Calculated properties

[DFT-r2SCAN] P₂Zr₂O₉/GaN insulator-semiconductor interface (remark: a learned potential made the glass): dielectric layer mass density = 3.295 g cm⁻³, high-frequency dielectric constant of the insulator = 2.894
[DFT-r2SCAN] Y2In on InGaP2(001): interfacial energy = -1.79 J/m^2